Simulation summary

We ran r²SCAN+rVV10 on BiHg<sub>4</sub>Se<sub>2</sub>Cl<sub>5</sub> (#14) and found that its average partial charge on bismuth by Bader partitioning is 1.76 e, its average partial charge on mercury by Bader partitioning is 0.47 e, its average partial charge on selenium by Bader partitioning is -0.21 e and its average partial charge on chlorine by Bader partitioning is -0.65 e.

We ran r²SCAN on PtCu5Al6 (Immm) and found that its average partial charge on platinum by Bader partitioning is -3.27 e, its average partial charge on copper by Bader partitioning is -1.36 e and its average partial charge on aluminum by Bader partitioning is 1.68 e.

We ran r²SCAN on Pt<sub>4</sub>Au (#166) and found that its average partial charge on platinum by Bader partitioning is -0.01 e and its average partial charge on gold by Bader partitioning is 0.04 e.

We ran r²SCAN+rVV10 on Ac<sub>4</sub>NiRhBr<sub>2</sub> (#10) and found that its average partial charge on actinium by Bader partitioning is 1.44 e, its average partial charge on nickel by Bader partitioning is -1.89 e, its average partial charge on rhodium by Bader partitioning is -2.12 e and its average partial charge on bromine by Bader partitioning is -0.89 e.